Calculated properties

formula	case	functional	remark	result
clean (001)-oriented monoclinic HfO₂ surface	F atom (in F3Si; bonded to Si; one of 2 alike) of reacted SiF4 (split into F3Si (on Hf and O) and F (on Hf)), coverage = 0.95/nm2	r²SCAN ΔSCF on r²SCAN+rVV10 geometries	its lab check passed, but had no case like this; the surface is metastable, as it has a lower form; other products may be lower	EB(F 1s) (adsorbate-free surface E_vac = 0, calibrated to one experimental line) 693.18 eV
all-amorphous Al₂O₃-on-InGaZnO₄ stack	added F atom (bonded to 2 Al at 1.85 to 2.01 Å with an angle of 152°; 4.9 Å into the amorphous Al2O3 from the interface) at an O vacancy with added 2 F (charge 0; 2.4 Å into the amorphous Al2O3 from the interface) in a stack	r²SCAN ΔSCF on HSE06 geometries	atoms' shifts narrowly missed their lab check; one small model of the interface	core-level F 1s binding energy (on a scale that puts the mean O 1s line of the amorphous Al2O3 at 531 eV, calibrated to one measured line of each element) 685.31 eV
fluorinated w-ZnO(101̄0), 11.9 F nm⁻²	surface F atom (bonded to Zn, and to Al of the adsorbate; 0.1 Å below the adsorbate-free surface's top heavy atom) beside reacted AlMe2Cl (split into C2H6Al (on F, O and Zn) and Cl (on Zn)), coverage = 0.75/nm2	HSE06 ΔSCF on r²SCAN+rVV10 geometries	its lab check passed, but had no case like this; the surface is metastable, as it has a lower form; other products may be lower	EB(F 1s) (adsorbate-free surface E_vac = 0, calibrated to one experimental line) 691.92 eV
hydroxyl-terminated beta-Ga₂O₃ (010) surface carrying 5.8 OH/nm² at terminal sites and 5.8 OH/nm² at bridging sites	F atom (bonded to Ga of the surface; accepting an H bond from O) of reacted HF (split into F (on Ga) and H2O (with OH from the slab, with no bond to the surface)), coverage = 0.73/nm2	PBEsol ΔSCF on r²SCAN+rVV10 geometries	its lab check passed, but had no case like this; other products may be lower	EB(F 1s) (adsorbate-free surface E_vac = 0, calibrated to one experimental line) 689.35 eV